[B2GP-PLYP-D3(BJ)//ωB97X-D3(BJ)] gas-phase reaction e + CF3CHO → CF3CO + H⁺ + 2e, parent molecule: trifluoroacetaldehyde (remark: this method's mean absolute error is over its lab check's limit): thermochemical threshold at 0 K = 17.39 eV
[HISS] nitrogen substituting for oxygen in amorphous gallium zinc oxide with Ga:Zn = 1:2, in place of an O atom that was bonded to four Zn atoms at 1.90, 1.92, 1.95 and 2.04 Å (remark: a learned potential made the glass; not checked against measurements, and a related check on crystals missed; a single hole may be bound too weakly; one site in one model): effective electron correlation energy (U) = 0.51 eV
[r2SCAN+rVV10] fluorinated α-Al2O3(0001), θ(F) = 15.3 nm⁻², ligand transfer F* + SiCl4 → Cl* + SiFCl3, which hands Cl to a top Al atom (originally bonded to 3 O and 3 F), surface area of 1.37 nm² per cell (remark: not checked against measurements): binding energy of the reactant on the surface before reaction (negative if bound) = -0.32 eV, reaction energy with the surface in its lowest-energy configuration found, separated reactants to separated products = 0.61 eV
[HSE06 on r2SCAN geometries] InGaZnO4 quenched into the amorphous state at 3 K ps⁻¹, O atom (bonded to 2 In and 1 Zn; 3.66 Å from the defect) at an O vacancy holding one H (charge -1; as H on metal; the missing O was bonded to 2 In and 1 Zn; nearest metals In at 1.8 Å, In at 1.8 Å, Zn at 2.0 Å, Ga at 3.0 Å and Ga at 3.4 Å) (remark: such values missed their lab check; a learned potential made the glass; metals trap two of the electrons, and in HSE06 such forms are almost never as stable as charge +1): NQCC C_Q for ¹⁷O = 4.79 MHz
[r2SCAN+rVV10] Si(111) with a single hydrogen atom chemisorbed on each first-layer silicon atom, etch step (*Si)SiHCl2 + HF(g) + H2O(g) → *SiH + H2O(g) + SiHCl2F(g) (HF breaking the last Si-Si back bond, with H2O as the proton's relay), simulation cell of 1.15 nm² (remark: its k-points omit Γ, so the gap may be too wide): vacuum-aligned lowest unoccupied level of the product slab, free of gaseous products = -3.62 eV
[HSE06] monoclinic HfO2, Cu substituting for Hf, N↑ − N↓ equivalent to 1 μB at q = 0 and 2 μB at q = -1, higher-lying local minimum at q = -1 (remark: the same atoms are lower as another defect): offset ΔQ of the potential energy curve minima for charge states 0 and -1 = 2.24 amu^½ Å, ΔR_max between charge states 0 and -1 = 0.16 Å
[ωB97M-V//r2SCAN+rVV10] amorphous Ta2O5 with 4.7 OH per nm², carrying the product of Mo(CO)6 → Mo(CO)5* + CO, reaction Mo(CO)5* + H2 → Mo(CO)4(H2)* + CO, 1.27 nm² cell (remark: not checked against measurements; one patch of a glass that a learned potential made; the adsorbed and transition states count from slightly different forms of the surface; the ligand could probably leave far faster unaided; the reference surface relaxed to a lower form; the saddle may be that of another motion; the slab has a lower form): Ea from the adsorbed state = 0.87 eV
[r2SCAN-D4//rev-vdW-DF2] solid Mo(C5H12N2S)2(CO)4 (C5H12N2S has SMILES CN(C)C(=S)N(C)C), molecular crystal, SG P-1, 2 f.u./primitive cell (remark: the same calculation in rev-vdW-DF2 missed its lab check on differences between like compounds): E_sub (no ZPE or thermal corrections) = 164.5 kJ mol⁻¹, enthalpy of sublimation at 298 K, estimated as the static sublimation energy minus 2RT = 159.5 kJ mol⁻¹, change in D4 dispersion energy on sublimation (static, gas minus crystal) = 83.7 kJ mol⁻¹
[r2SCAN+rVV10] 1T-TiS2 monolayer, free-standing, with adjacent upper-face and lower-face S vacancies at minimum separation and one Fe atom, at the top of the penetration barrier: structural deformation energy of the sheet = 0.39 eV
[ωB97M-V/SMD//B3LYP-D4] the intermediate in the aqueous cleavage of the Si-Cl bond of Si(SiH3)3-Cl (a cluster model of silicon after a halogen's etch) by water, 3 further explicit waters, in pure water, associative path; at this point: adduct: Wiberg index of the scissile Si–Cl bond to the leaving group = 0.33, IAO charge on the central Si atom = 0.34 e, IAO atomic charge on the departing Cl atom = -0.66 e, WBI of the newly formed Si–O bond = 0.43
[a collision-limit estimate on CCSD(T)//PBE0-D3(BJ)] gas-phase reaction [InCl2(NMe2)]2 → 2 InCl2(NMe2) (remark: not checked against measurements): log10 of the upper limit to the high-pressure-limit rate constant (s⁻¹) at 200 °C = -7.8, log10 of the upper limit to the high-pressure-limit rate constant (s⁻¹) at 300 °C = -2.9, log10 of the upper limit to the high-pressure-limit rate constant (s⁻¹) at 400 °C = 0.5
[rev-vdW-DF2] NH2 adlayer on Si-terminated MnP-type RhSi(011) (b < a < c), in-plane cell area 1.58 nm² (remark: not checked against measurements; the surface itself rearranges): adlayer formation energy per adsorbate at 7.6/nm², with gaseous NH3 and H2 as reference states = -0.57 eV, adlayer formation energy per adsorbate at 10.1/nm², with gaseous NH3 and H2 as reference states = -0.37 eV, adlayer formation energy per adsorbate at 12.6/nm², with gaseous NH3 and H2 as reference states = -0.22 eV, adlayer formation energy per adsorbate at 13.3/nm², with gaseous NH3 and H2 as reference states = -0.18 eV